Simulation summary

Crystal  Case  Theory  Theoretical band gap in the cell [eV]
half-Heusler ScRhTe  light: 520, lifetime: 1, gap: G0W0, bands: semilocal  G₀W₀@r2SCAN, with r2SCAN's spin-orbit correction  0.71